Crystal	Method	Remark	Reaction energy for dissociation at 0 K [eV]
gas-phase dissociation SiMe(NH2)3⁺ → Si(NH2)3⁺ + CH3	ωB97M-V//ωB97X-D3(BJ)	not checked against measurements	0.84
formation of the I⁺ fragment ion from gaseous CI3⁺ by neutral loss of CI2	ωB97M-V//ωB97X-D3(BJ)	not checked against measurements	4.67
the gas-phase dissociation SnH2(SiH3)⁻ → SnH(SiH3) + H⁻	ωB97M-V//ωB97X-D3(BJ)	not checked against measurements	3.53
unimolecular decomposition of isolated AuF⁺ to Au and F⁺	ωB97M-V//ωB97X-D3(BJ)	not checked against measurements; includes a large, rough spin-orbit shift	9.73